{"formula": "Sc₆InGaAl₄N₁₂", "sg": "No. 8", "xc": "PBEsol", "remark": "doubtful: it relaxed to a cell whose proportions differ from the given one's by over 8%", "E_mix (ref. Sc₃GaAl₂N₆ and Sc₃InAl₂N₆, both P3m1) [meV atom⁻¹]": -3.084, "hole effective mass (harmonic mean over directions) [m_e]": 0.944}
{"formula": "Ag2GaAl4", "sg": "R-3m", "case": "Cd substituting for Ag, 1 in 8", "xc": "MACE-MPA-0 (machine-learned potential)", "substitution energy [eV]": 0.49}
{"formula": "Pd₄CdGa", "sg": "No. 1", "xc": "optPBE-vdW", "electronic density of states near the Fermi level (within about 0.4 eV) [states/eV per atom]": 0.344}
{"formula": "α-quartz SiO₂(0001) slab", "case": "t_film = 7.3 Å", "xc": "r2SCAN", "surface energy γ [J/m2]": 2.59, "observed": "SiO2 (quartz, P3121): mean surface energy = 0.78 J/m² (powder)"}
{"formula": "MgSc₂Se(112̄0) slab", "sg": "No. 166", "case": "t_film = 7.2 Å", "xc": "LDA", "electron work function [eV]": 3.43}
{"formula": "HgTeCl", "sg": "No. 2", "case": "two-dimensional (2D) nanosheet, N = 3 layers", "xc": "HSE06+D3", "calculated minimum direct band gap [eV]": 1.621}
{"formula": "Zr2Zn3", "sg": "Fdd2", "case": "(110) surface, 7.7 Å film", "xc": "r2SCAN", "electronic density of states near the Fermi level (within about 0.2 eV) [states/eV per atom]": 0.893}
{"formula": "Cu₂ZnSnSe₄", "sg": "No. 121", "case": "Au(Cu) defect, 1 in every 8 substituted", "xc": "r2SCAN+rVV10", "substitution energy [eV]": 0.91}